First-principles data

When Zn2SnPbSb4 [I-4] (at 3 GPa) is calculated with DFT (PBEsol) (remark: without LO-TO splitting), the highest Γ-point phonon frequency is 224 cm⁻¹.